Calculations on an ultrathin sheet of 3R-MoSe2 (2 monolayers) with r²SCAN+rVV10 (remark: doubtful) yield a valence band maximum below the vacuum level of 5.3 eV.
With DFT (r2SCAN), we obtain for W2HfTiO8 (Cmm2) an E_form of -2.7 eV atom⁻¹.
Calculations on the (11-20) facet of ordered AlP0.8As0.2 (R3m, rhombohedral) (5.9 Å thick) with DFT-PBE yield an electron affinity χ of 5.1 eV.
With PBE+D3(BJ), we obtain for a substitutional P impurity at the S site (PS) (site 3 of 4) in NbW3S8 (P-6m2, hexagonal) (substituted fraction x = 1/24) a length of lattice vector a of 3.194 Å, a lattice parameter c of 23.93 Å, a mean dopant–neighbour distance over the 3 closest atoms of 2.424 Å and a volume change per atom of -0.254 %.
With DFT (r2SCAN), we obtain for the (11-20) surface of TaSi3C2Ge2 (P3m1) (6.7 Å film) a DOS within ~0.2 eV of EF of 0.288 states/eV per atom.
With DFT-PBEsol, we obtain for a substitutional Cd impurity at the In site (CdIn) in ordered CuIn0.5Al0.5O2 (R-3m, rhombohedral) (substituted fraction x = 1/4) a calculated widest DOS gap near the Fermi level EF of 1.040 eV and a calculated occupied-unoccupied gap of 0.000 eV.
With DFT-PBEsol, we obtain for a neutral Zn interstitial (Zn_i) in ordered Mg0.75Zn0.25S (Pm-3m, cubic) (relative to the pure elements, supercell of 32 atoms) a formation enthalpy of 2.0 eV.
With DFT (LDA), we obtain for a neutral N vacancy (VN) in Ga3Al2InN3P3 (P31m, trigonal) (36 atoms/cell) a calculated occupied-unoccupied gap of 0.000 eV.